Compound & Space group & Case & Theory & Result \\
\hline
ordered CoNiSi0.5Ge1.5 & Pm & +0.8% (001) biaxial strain & SevenNet-l3i5 (machine-learned potential) & volume 13.1 Å³ per atom \\
CoNi3Si8 & Pm-3m & +1% (001) biaxial strain & DFT-r2SCAN & energy relative to the unstrained cell 1.709 meV/atom; mean in-plane stress, positive in tension 2.316 GPa \\